Simulation summary

- LaY5O9 (Cm), -0.8% biaxial strain in the (001) plane: PET-OMAD-S (machine-learned potential) elastic strain energy 1.329 meV/atom, mean biaxial stress (tension positive) -1.956 GPa
- monoclinic scandium bismuth oxide ScBiO₃ (Cc), -3.6% (100) biaxial strain: GGA-PBEsol elastic strain energy 23.45 meV/atom, mean biaxial stress (tension positive) -7.807 GPa
- CsCuBr3 (C2221), -1.5% biaxial strain in the (010) plane: GGA-PBEsol elastic strain energy 1.369 meV/atom, mean biaxial stress (tension positive) -0.526 GPa
- BiSbTe2 (P3m1), +1.2% uniaxial strain along [1-100]: PBE+D3(BJ) elastic strain energy 0.613 meV/atom, uniaxial normal stress (compression negative) 0.507 GPa
- rhombohedral magnesium tin nitride MgSnN₂ (R3m), uniaxial strain ε = +2% along [0001]: SevenNet-0+D3(BJ) (machine-learned potential) elastic strain energy 3.569 meV/atom, uniaxial normal stress (compression negative) 4.025 GPa
- rhombohedral ordered InP₀.₈As₀.₂ (R3m), +3% (0001) biaxial strain: GFN1-xTB (tight binding) elastic strain energy 16.28 meV/atom, mean biaxial stress (tension positive) 3.183 GPa
- rhombohedral LaAlO3 (R-3c), +2% biaxial strain in the (0001) plane: GGA-PBEsol elastic strain energy 10.88 meV/atom, mean biaxial stress (tension positive) 8.149 GPa
- cubic tungsten sulfide WS₃ (Pm3̄m), under biaxial strain of +2.4% in the (111) plane, other dimensions fixed: optB88-vdW elastic strain energy 17.37 meV/atom, mean biaxial stress (tension positive) 4.445 GPa
- orthorhombic Fe1 Ge1 Si1 (Cmmm), under biaxial strain of -3% in the (001) plane, other dimensions fixed: GGA-PBEsol (remark: doubtful) elastic strain energy 34.97 meV/atom
- tetragonal ordered Sn₀.₅Ge₀.₅Te (P4/mmm), +3% (001) biaxial strain: SCAN elastic strain energy 20.65 meV/atom, mean biaxial stress (tension positive) 3.550 GPa
- monoclinic ordered Ge₀.₂₅Si₀.₇₅O₂ (C2/m), +1% (100) biaxial strain: CHGNet 0.3.0 (machine-learned potential) elastic strain energy 2.223 meV/atom, mean biaxial stress (tension positive) 4.199 GPa
- orthorhombic strontium lead titanium oxide SrPbTi₂O₆ (Pmm2), -2.25% (010) biaxial strain: GGA-PBEsol elastic strain energy 10.86 meV/atom, mean biaxial stress (tension positive) -6.614 GPa